Calculated properties

Formula, System, Method, Remark, Result
an N dangling bond (backed by three Ga) with added F near the interface of SiO2 on the polar faces of Al0.25Ga0.75N, "1.1 Å into the Al0.25Ga0.75N from interface 2, the N face, (000-1), of Al0.25Ga0.75N against SiO2", HISS, "one site in one model; the site was built around H, so may be tight; a lower structure may be missing; the passivant doesn't stay bonded at the defect; the defect moves or rebonds away from this site; not checked against measurements", "passivation reaction energy E_r (products minus reactants) using F2 molecules as the reference, with the Fermi level halfway between the Al0.25Ga0.75N band edges -1.36 eV; ΔE_r of passivation by HF releasing 1/2 H2 (ΔE_r < 0 exothermic), E_F = midgap of Al0.25Ga0.75N 1.68 eV"
F-decorated V_O near the interface between Al2O3 and GaN(0001), "2.7 Å deep in a-Al2O3 on Ga-face GaN (0001), interface 1", HISS, one site in one model; includes a wider rearrangement of the stack; a lower structure may be missing; not checked against measurements, "passivation reaction energy E_r (products minus reactants) using F2 molecules as the reference, with the Fermi level halfway between the GaN band edges -3.46 eV; ΔE_r of passivation by HF releasing 1/2 H2 (ΔE_r < 0 exothermic), E_F = midgap of GaN -0.42 eV"
carbon substituting for oxygen together with added fluorine near the amorphous HfO2/amorphous InGaZnO4 interface, "a-InGaZnO4 side of interface 1, d = 3.1 Å", HISS, one site in one model; includes a wider rearrangement of the stack; an unsure charge correction; not checked against measurements, "DFT reaction energy of passivation against F2 molecules, E_F at mid-gap in amorphous InGaZnO4 (negative values exothermic) -2.28 eV; defect passivation energy using HF precursor, 1/2 H2 released, mid-gap Fermi level of amorphous InGaZnO4 (negative = energy released) 0.76 eV"
"a C dangling bond (backed by three Si, a C adatom over a second-layer C) with added F near the interface of nitrided SiO2 on the polar faces of 4H-SiC", "0.4 Å into the amorphous SiO2 from interface 1, the Si face, (0001), of 4H-SiC against nitrided SiO2", HISS, "one site in one model; the site was built around H, so may be tight; a lower structure may be missing; not checked against measurements", "passivation energy (negative if exothermic) relative to molecular F2, for E_F at the 4H-SiC mid-gap -3.25 eV; HF-based passivation reaction energy with 1/2 H2 by-product (negative if exothermic), Fermi energy at mid-gap of 4H-SiC -0.21 eV"
O vacancy with 2 F atoms added near the interface between amorphous Al2O3 and monolayer WSe2, "a-Al2O3 side of interface 1, d = 1.7 Å", HISS, one site in one model; not checked against measurements, "reaction energy for passivation exchanging atoms with gas-phase F2, Fermi level at mid-gap of monolayer WSe2, exothermic negative -10.07 eV; passivation reaction energy (negative if exothermic) from 2 HF, releasing H2 (Fermi level at mid-gap of monolayer WSe2) -3.99 eV"
oxygen-vacancy–fluorine complex near the interface of an amorphous Al2O3 film on amorphous SiO2, "a-Al2O3 side of interface 1, d = 2.1 Å", HISS, one site in one model; an unsure charge correction; a lower structure may be missing; not checked against measurements, "DFT reaction energy of passivation against F2 molecules, E_F at mid-gap in amorphous Al2O3 (negative values exothermic) -4.77 eV; defect passivation energy using HF precursor, 1/2 H2 released, mid-gap Fermi level of amorphous Al2O3 (negative = energy released) -1.73 eV"